* Sc4Zn2InGa [R-3m]: DFT (r2SCAN) ⟨q_Bader⟩(Sc) 1.40 e, ⟨q_Bader⟩(Zn) -1.17 e, ⟨q_Bader⟩(In) -1.48 e, ⟨q_Bader⟩(Ga) -1.78 e
* AgSnAsSe3 [P21/m]: r2SCAN+rVV10 ⟨q_Bader⟩(Ag) 0.26 e, ⟨q_Bader⟩(Sn) 0.92 e, ⟨q_Bader⟩(As) 0.58 e, ⟨q_Bader⟩(Se) -0.59 e